Crystal	Symmetry	Functional	Volume [Å³ per atom]
In2NAs	P3m1, trigonal	DFT (PBE)	22.3
InTlCs2F6	Fm-3m, cubic	DFT-LDA	19.5
ZnCdO2	R3m, rhombohedral	MACE-MPA-0+D3(BJ) (machine-learned potential)	14.2
Co9NbTa2	P-3m1, trigonal	DFT (PBE)	12.0